| formula | space group | case | method | result |
|---|---|---|---|---|
| Ru2Al3 | I4/mmm | randomly placed Ru vacancies, 6.0 per 100 lattice sites, or 15% of the Ru sites | DFT-PBEsol | shortest distance from Ru to the nearest Ru 2.90 Å; shortest distance from Ru to the nearest Al 2.44 Å; shortest distance from Al to the nearest Al 2.63 Å |
| cubic intermetallic RhAl | Pm-3m, no. 221 | random substitution of rhodium by ruthenium, Rh-site fraction 12%, overall site fraction 6.1/100 | DFT-PBEsol | shortest distance from Ru to the nearest Ru 3.00 Å; shortest distance from Ru to the nearest Rh 2.97 Å; shortest distance from Ru to the nearest Al 2.52 Å; shortest distance from Rh to the nearest Rh 2.94 Å; shortest distance from Rh to the nearest Al 2.54 Å; shortest distance from Al to the nearest Al 2.87 Å |